DFT results

Task: estimate the r2SCAN result for TiTa5C3 (C2/m).
Answer: volume per atom 13.8 A^3/atom

Task: estimate the r2SCAN+U+rVV10 result for KLiFeCl4 (P21).
Answer: average Bader volume of K 22.0 Å3, average Bader volume of Li 3.5 Å3, average Bader volume of Fe 11.0 Å3 and average Bader volume of Cl 30.1 Å3

Q: What does r2SCAN+rVV10 give for KAgAuBr6 (P1)?
A: The distance to the convex hull is 77 meV per atom, the crystal binding energy relative to isolated atoms is 2.45 eV/atom, the calculated density is 4.68 g/cm^3 and the ΔH_f (incl. SOC) is -0.582 eV/atom.

Task: estimate the r2SCAN result for Cr3Pd12Ga (P4/mmm).
Answer: Fermi-level density of states 1.18 per eV per atom

Task: estimate the r2SCAN result for Ba2Rh2In (Immm).
Answer: Fermi-level density of states 0.57 per eV per atom

Q: What does r2SCAN give for MgZnHfO4 (Imma)?
A: The conduction-band effective mass is 0.41 m_0.

Q: What does r2SCAN give for LaNi2Ga2 (I4/mmm)?
A: The Ni NQCC (absolute value) is 1.25 MHz, the maximum nickel nuclear quadrupole resonance (NQR) frequency is 0.623 MHz, the principal component of the electric field gradient at the gallium site is 4.37 ×10²¹ V/m², the electric field gradient asymmetry η at the gallium nucleus is 0.00, the Ga NQCC (absolute value) is 18.1 MHz and the maximum gallium nuclear quadrupole resonance (NQR) frequency is 9.03 MHz.

Q: What does r2SCAN give for RhRuNbO6 (P-31c)?
A: The average Bader volume of Rh is 11.6 Å3, the average Bader volume of Ru is 10.5 Å3, the average Bader volume of Nb is 8.9 Å3 and the average Bader volume of O is 10.9 Å3.